{"formula": "Au7CaSr12", "sg": "No. 148", "xc": "r²SCAN", "density ρ [g cm⁻³]": 5.10, "decomposition energy ΔE_d (compound minus competing phases) [meV/atom]": 57, "crystal binding energy relative to isolated atoms [eV/atom]": 2.94, "DOS at the Fermi level [per eV per atom]": 0.65}
{"formula": "La2Mg2Sb3", "sg": "R-3m", "xc": "r2SCAN+rVV10", "density ρ [g cm⁻³]": 5.38, "decomposition energy ΔE_d (compound minus competing phases) [meV/atom]": -34, "crystal binding energy relative to isolated atoms [eV/atom]": 4.00, "DOS at the Fermi level [per eV per atom]": 0.26}
{"formula": "SrAg2SiS4", "sg": "I-42m", "xc": "r2SCAN+rVV10", "density ρ [g cm⁻³]": 4.43, "decomposition energy ΔE_d (compound minus competing phases) [meV/atom]": -12, "crystal binding energy relative to isolated atoms [eV/atom]": 4.20, "lab value": "density = 4.379 g/cm³ (tetragonal, X-ray density)"}
{"formula": "CdBeSi2As4", "sg": "No. 82", "xc": "r²SCAN", "density ρ [g cm⁻³]": 4.64, "decomposition energy ΔE_d (compound minus competing phases) [meV/atom]": 44, "crystal binding energy relative to isolated atoms [eV/atom]": 3.42}
{"formula": "W3Sr5O14", "sg": "No. 41", "xc": "r²SCAN", "density ρ [g cm⁻³]": 6.39, "decomposition energy ΔE_d (compound minus competing phases) [meV/atom]": 68, "crystal binding energy relative to isolated atoms [eV/atom]": 6.18}
{"formula": "Nb5Ca3Ba8O24", "sg": "No. 139", "xc": "r²SCAN", "density ρ [g cm⁻³]": 5.74, "decomposition energy ΔE_d (compound minus competing phases) [meV/atom]": 36, "crystal binding energy relative to isolated atoms [eV/atom]": 6.24, "DOS at the Fermi level [per eV per atom]": 0.24}
{"formula": "BaZr4S8", "sg": "R-3m", "xc": "r²SCAN", "density ρ [g cm⁻³]": 3.57, "decomposition energy ΔE_d (compound minus competing phases) [meV/atom]": -4, "crystal binding energy relative to isolated atoms [eV/atom]": 5.69, "DOS at the Fermi level [per eV per atom]": 0.38}
{"formula": "TiS3", "sg": "P21/m", "xc": "r2SCAN+D4", "density ρ [g cm⁻³]": 3.20, "decomposition energy ΔE_d (compound minus competing phases) [meV/atom]": -21, "lab value": "density = 3.25 g/cm³ (x-ray)"}
{"formula": "Pd13Li3", "sg": "No. 38", "xc": "r²SCAN", "density ρ [g cm⁻³]": 10.06, "decomposition energy ΔE_d (compound minus competing phases) [meV/atom]": 44, "crystal binding energy relative to isolated atoms [eV/atom]": 3.81, "DOS at the Fermi level [per eV per atom]": 1.14}
{"formula": "Cd15Sc", "sg": "No. 123", "xc": "r²SCAN", "density ρ [g cm⁻³]": 8.32, "decomposition energy ΔE_d (compound minus competing phases) [meV/atom]": 36, "crystal binding energy relative to isolated atoms [eV/atom]": 1.28, "DOS at the Fermi level [per eV per atom]": 0.40}
{"formula": "ScPt2Si", "sg": "Cmcm", "xc": "r2SCAN+rVV10", "density ρ [g cm⁻³]": 12.21, "decomposition energy ΔE_d (compound minus competing phases) [meV/atom]": -5, "crystal binding energy relative to isolated atoms [eV/atom]": 6.50, "DOS at the Fermi level [per eV per atom]": 0.24}
{"formula": "WCa35N12Te18", "sg": "No. 1", "xc": "r2SCAN+rVV10", "density ρ [g cm⁻³]": 4.15, "decomposition energy ΔE_d (compound minus competing phases) [meV/atom]": 75, "crystal binding energy relative to isolated atoms [eV/atom]": 4.36}
{"formula": "Sr2Ta5O9", "sg": "P4/mmm", "xc": "r2SCAN+rVV10", "density ρ [g cm⁻³]": 9.94, "decomposition energy ΔE_d (compound minus competing phases) [meV/atom]": 32, "crystal binding energy relative to isolated atoms [eV/atom]": 7.32, "DOS at the Fermi level [per eV per atom]": 0.13}
{"formula": "GdCuS2", "sg": "P21/c", "xc": "r2SCAN+rVV10", "density ρ [g cm⁻³]": 6.34, "decomposition energy ΔE_d (compound minus competing phases) [meV/atom]": -30, "crystal binding energy relative to isolated atoms [eV/atom]": 5.26}
{"formula": "Mn2AlSi", "sg": "I4/mmm", "xc": "r²SCAN", "density ρ [g cm⁻³]": 5.32, "decomposition energy ΔE_d (compound minus competing phases) [meV/atom]": 33, "crystal binding energy relative to isolated atoms [eV/atom]": 3.99, "DOS at the Fermi level [per eV per atom]": 0.62}
{"formula": "CoFe6", "sg": "No. 166", "xc": "r2SCAN+rVV10", "density ρ [g cm⁻³]": 8.19, "decomposition energy ΔE_d (compound minus competing phases) [meV/atom]": 7, "crystal binding energy relative to isolated atoms [eV/atom]": 5.01, "DOS at the Fermi level [per eV per atom]": 0.58}
{"formula": "CuAlTeSe", "sg": "Cc", "xc": "r²SCAN", "density ρ [g cm⁻³]": 5.07, "decomposition energy ΔE_d (compound minus competing phases) [meV/atom]": 16, "crystal binding energy relative to isolated atoms [eV/atom]": 3.65}
{"formula": "La2Ni", "sg": "C2/m", "xc": "r²SCAN", "density ρ [g cm⁻³]": 6.60, "decomposition energy ΔE_d (compound minus competing phases) [meV/atom]": 17, "crystal binding energy relative to isolated atoms [eV/atom]": 4.37, "DOS at the Fermi level [per eV per atom]": 0.91}
{"formula": "Zn2Mg5", "sg": "No. 72", "xc": "r²SCAN", "density ρ [g cm⁻³]": 3.04, "decomposition energy ΔE_d (compound minus competing phases) [meV/atom]": 19, "crystal binding energy relative to isolated atoms [eV/atom]": 1.69, "DOS at the Fermi level [per eV per atom]": 0.33}
{"formula": "Sr3P4", "sg": "No. 43", "xc": "r²SCAN", "density ρ [g cm⁻³]": 3.52, "decomposition energy ΔE_d (compound minus competing phases) [meV/atom]": -17, "crystal binding energy relative to isolated atoms [eV/atom]": 3.86}
{"formula": "Bi2Hg", "sg": "No. 164", "xc": "r2SCAN+rVV10", "density ρ [g cm⁻³]": 10.64, "decomposition energy ΔE_d (compound minus competing phases) [meV/atom]": 59, "crystal binding energy relative to isolated atoms [eV/atom]": 1.86, "DOS at the Fermi level [per eV per atom]": 0.28}
{"formula": "V5Mn7O16", "sg": "No. 2", "xc": "r2SCAN+U", "density ρ [g cm⁻³]": 4.70, "decomposition energy ΔE_d (compound minus competing phases) [meV/atom]": 16}
{"formula": "TmCoSi3", "sg": "Cmmm", "xc": "r²SCAN", "density ρ [g cm⁻³]": 6.55, "decomposition energy ΔE_d (compound minus competing phases) [meV/atom]": 5, "DOS at the Fermi level [per eV per atom]": 0.47}
{"formula": "zinc-blende AlP", "sg": "F-43m", "xc": "r2SCAN+rVV10", "density ρ [g cm⁻³]": 2.36, "decomposition energy ΔE_d (compound minus competing phases) [meV/atom]": -562, "crystal binding energy relative to isolated atoms [eV/atom]": 4.39, "lab value": "density = 2.4 g/cm³ (cubic, 300 K), cohesive energy = 186.85 kcal/mol (sphalerite, heat of atomization from formation and evaporation heats)"}
{"formula": "Sc8As4Se3", "sg": "No. 12", "xc": "GGA-PBEsol", "density ρ [g cm⁻³]": 4.82, "decomposition energy ΔE_d (compound minus competing phases) [meV/atom]": 58, "DOS at the Fermi level [per eV per atom]": 0.45}
{"formula": "Na3ZrNbSi3O12", "sg": "Cc", "xc": "r2SCAN+rVV10", "density ρ [g cm⁻³]": 3.39, "decomposition energy ΔE_d (compound minus competing phases) [meV/atom]": 37, "crystal binding energy relative to isolated atoms [eV/atom]": 6.18}
{"formula": "CdCu2SiTe2Se2", "sg": "No. 42", "xc": "r2SCAN+rVV10", "density ρ [g cm⁻³]": 5.71, "decomposition energy ΔE_d (compound minus competing phases) [meV/atom]": 32, "crystal binding energy relative to isolated atoms [eV/atom]": 3.41}
{"formula": "Mn15Sr8NaSb16", "sg": "No. 8", "xc": "r2SCAN+rVV10", "density ρ [g cm⁻³]": 5.18, "decomposition energy ΔE_d (compound minus competing phases) [meV/atom]": 16, "crystal binding energy relative to isolated atoms [eV/atom]": 3.49, "DOS at the Fermi level [per eV per atom]": 0.15}
{"formula": "NbBa2N3", "sg": "No. 15", "xc": "r²SCAN", "density ρ [g cm⁻³]": 5.62, "decomposition energy ΔE_d (compound minus competing phases) [meV/atom]": -116, "crystal binding energy relative to isolated atoms [eV/atom]": 5.40}
{"formula": "SnNiYb", "sg": "No. 62", "xc": "r2SCAN+rVV10", "density ρ [g cm⁻³]": 9.84, "decomposition energy ΔE_d (compound minus competing phases) [meV/atom]": -57, "crystal binding energy relative to isolated atoms [eV/atom]": 4.16, "DOS at the Fermi level [per eV per atom]": 1.00}
{"formula": "WCa3O6", "sg": "No. 146", "xc": "r2SCAN+rVV10", "density ρ [g cm⁻³]": 5.05, "decomposition energy ΔE_d (compound minus competing phases) [meV/atom]": 27, "crystal binding energy relative to isolated atoms [eV/atom]": 6.30}
{"formula": "Bi2SeS2", "sg": "No. 62", "xc": "r2SCAN+rVV10", "density ρ [g cm⁻³]": 7.00, "decomposition energy ΔE_d (compound minus competing phases) [meV/atom]": 13, "crystal binding energy relative to isolated atoms [eV/atom]": 3.23}